{"compound": "Cl on O's site in amorphous In-Ga-Zn oxide (In:Ga:Zn = 4:1:1)", "system": "at an O site originally bonded to Zn at 2.02 Å, In at 2.16 Å, In at 2.16 Å, In at 2.39 Å, Fermi level at the conduction band minimum, against ½Cl2 and ½O2", "method": "DFT (r2SCAN)", "remark": "a learned potential made the glass; not checked against measurements; one site in one model", "formation energy (charge +1) [eV]": 0.90}
{"compound": "α-cristobalite SiO2(101) with 4.9 single silanols per nm²", "system": "C atom (in C4H12NSi; bonded to 3 H and C; one of 3 alike) of the adsorbed product of the step O-H* + SiH2(NHtBu)2 → O-SiH2(NHtBu)* + tBuNH2, coverage 0.61 per nm²", "method": "r2SCAN ΔSCF on r2SCAN+rVV10 geometries", "remark": "not checked against measurements; the product may have lower forms", "core-level C 1s binding-energy shift (relative to C bonded to 3 H and C in gaseous SiH2(NHtBu)2) [eV]": 0.12, "initial-state part of the C 1s shift (relative to C bonded to 3 H and C in gaseous SiH2(NHtBu)2) [eV]": 0.56, "final-state (screening) part of the C 1s shift (relative to C bonded to 3 H and C in gaseous SiH2(NHtBu)2) [eV]": -0.44}